LDA gives a neutral Mn vacancy defect (11-fold site) in monoclinic Mn₃P₂ (C2/m) (30-atom simulation cell, P-rich chemical potentials) (remark: doubtful: it includes the strain energy of another functional's geometry) a formation energy of 0.58 eV.
LDA predicts that the trigonal Ga₃NAs₂ (112̄0) surface (P3m1) (5.6-Å-thick slab) has a mean distance to the nearest neighbour of 2.159 Å, a distance between the film's outermost nuclei of 4.532 Å and a shortest distance between two atoms of 1.855 Å.
PBE+D3(BJ) predicts that a sheet of BiSbSe3 (R3m) (1 layer) (remark: doubtful) has an ionization potential of 5.61 eV.
PET-MAD-S 1.6+D3(BJ) (machine-learned potential) predicts that a nanosheet of rhombohedral GaInSe₂ (R3m) (layer count 1) has a formation energy of -0.59 eV per atom.
r²SCAN predicts that HgZnSe2 (P3m1) has a volume of 26.0 Å³ per atom.
PBE predicts that a neutral Si vacancy defect in tetragonal PbSiC₂ (P4̄m2) (32-atom host supercell) (remark: doubtful: the moment doesn't fit the electron count, so bands are partly filled on this k-mesh) has a net spin moment of the cell of 3.433 μB and a largest spin moment on one atom of 0.206 μB.
PBEsol predicts that orthorhombic AlGaO₃ (Pmn2₁) has a volume of 14.1 Å³ per atom.
PBEsol predicts that orthorhombic SnWS₄ (Imma) has a density of states within about 0.4 eV of the Fermi level of 0.389 states/eV per atom.
PBE+D3(BJ) predicts that a nanosheet of tetragonal AuSbS₂ (P4mm) (layer count 1) has a calculated band gap of 0.00 eV.
r2SCAN+rVV10 gives Al12P10SbAs (Amm2) (remark: doubtful: it includes the strain energy of another functional's geometry) an energy of mixing from Al6P5As and Al6P5Sb in the Pmm2 structure of 1.852 meV/atom.
r²SCAN predicts that Sc substituting for Zr in cubic NbZrF₆ (Fm3̄m) (on 1 of 4 sublattice sites) has a substitution energy of -2.25 eV.
PBE+D3(BJ) predicts that a nanosheet of beta-PbO (layer count 1) has an electron affinity of 2.03 eV.